First-principles data

Formula, Space group, Functional, Result
Tl5Mg4Rb, P4/mmm, r²SCAN, ΔEf -0.07 eV atom⁻¹
Mg2Ge2As3P, C2, r2SCAN shifted to the HSE06 gap, refractive index n along [010] at λ = 589 nm 3.68; 589 nm refractive index for polarization 10° off the c-axis 3.70; principal refractive index at 589 nm (18° from a) 3.83
ZnCu2Zr3, P4/mmm, r²SCAN, hyperbolic window width 0.00 eV; average imaginary part of the interband relative permittivity (800–2500 nm) 38
ZrVNi, Amm2, r²SCAN, ΔEf -0.23 eV atom⁻¹
Sc2AsS, R-3m, r²SCAN, real part of the dielectric function at 633 nm 5.3; Im(ε) at 633 nm 5.3
InCu2Ca2, C2/c, r²SCAN, mean Bader effective charge QB of Ca 1.33 e; mean Bader effective charge QB of Cu -0.87 e; mean Bader effective charge QB of In -0.93 e
C10H10N12O2Zn, P2_1/c, r2SCAN+rVV10, mean Bader effective charge QB of Zn 1.37 e; mean Bader effective charge QB of C 0.67 e; mean Bader effective charge QB of O -1.27 e; mean Bader effective charge QB of N -0.73 e; mean Bader effective charge QB of H 0.32 e
Ir3LaB2, P6/mmm, r²SCAN, elastic stiffness constant C11 452 GPa; elastic stiffness constant C12 119 GPa; elastic stiffness constant C13 207 GPa; elastic stiffness constant C33 276 GPa; elastic stiffness constant C44 127 GPa